First-principles data

crystal  space group  case  theory  remark  result
Sr₄Pt₂Pd  R3̄m  -  HSE06  -  formation enthalpy -0.72 eV per atom
ZnInGa₃  P1  point defect Ag_Zn, 1 in 5  PBEsol  -  electronic density of states near the Fermi level (within about 0.4 eV) 0.344 states/eV per atom
Ti3TaMo8  Immm  (001) surface, 9.5 Å film  PET-OMat-S (machine-learned potential)  -  E_surf 3.47 J m⁻²
Cs₂InBiI₆  R3̄  (101̄0) facet, 7.7 Å film  LDA  -  valence band maximum below the vacuum level 5.76 eV
EuHg  Pm3̄m  (110) facet, 5.4 Å film  r2SCAN  doubtful  electronic density of states near the Fermi level (within about 0.2 eV) 0.947 states/eV per atom
SnGe₄SSe₄  R3m  (112̄0) facet, 5.9 Å film  HSE06  -  valence band maximum below the vacuum level 5.32 eV
TiGeO4  P21212  Sb substituting for Ge, 1 in 8  PET-OMat-S (machine-learned potential)  -  substitution energy E_sub 0.58 eV
Sc₃Hf₃MnBi₂  P6̄2m  neutral point defect V_Hf, 27-atom cell  PBEsol  -  largest displacement of a host atom 0.298 Å
Zr₄InN  P2/m  neutral point defect V_Zr (site 3 of 5), 24-atom cell, from the pure elements  PET-MAD-S 1.6 (machine-learned potential)  -  defect formation energy 1.77 eV
Cd₃SeTe₂  Cc  point defect Sb_Se, 1 in 6  LDA  doubtful  total spin moment per cell 0.265 μB; largest local spin magnetic moment μ_spin 0.097 μB
CsLiCdTe₂  I4̄m2  (100) facet, 4.6 Å film  r2SCAN+SOC  doubtful: it includes the strain energy of another functional's geometry  E_surf 0.29 J m⁻²
GaGe₂Bi  I4̄2d  point defect As_Ge, 1 in 16  HISS  -  electronic density of states near the Fermi level (within about 0.4 eV) 0.143 states/eV per atom